With PBEsol + Boltzmann transport, we obtain for Pd2B (Pnnm) (remark: the same calculation in r2SCAN missed its lab check) a ρa(295 K), phonon-limited of 9.97 μΩ cm, a phonon-limited electrical resistivity along b at 295 K of 7.39 μΩ cm, a ρph along the c axis at 295 K of 22.7 μΩ cm and an average electrical resistivity over crystal directions at 295 K, phonon scattering only of 10.7 μΩ cm.
With r2SCAN + Boltzmann transport with electron-phonon scattering, we obtain for half-Heusler LiInSn (remark: this method missed its lab check; its Fermi surface is small, so slight doping could change this greatly; may not be converged) a phonon contribution to the electrical resistivity at 295 K of 46.6 μΩ cm and a phonon-limited electron mean free path at 295 K, calculated as ρλ divided by the phonon-limited resistivity of 44.1 nm.
With PBEsol + Boltzmann transport, we obtain for Al5Mo (#167) (remark: the same calculation in r2SCAN missed its lab check) a ρa(295 K), phonon-limited of 20.2 μΩ cm, a ρph along the c axis at 295 K of 20.0 μΩ cm and an average electrical resistivity over crystal directions at 295 K, phonon scattering only of 20.1 μΩ cm.
With r2SCAN+SOC + Boltzmann transport, we obtain for Ru2Al3 (#139) (remark: the same calculation in r2SCAN missed its lab check) a ρa(295 K), phonon-limited of 6.63 μΩ cm, a ρph along the c axis at 295 K of 22.6 μΩ cm and an average electrical resistivity over crystal directions at 295 K, phonon scattering only of 8.67 μΩ cm.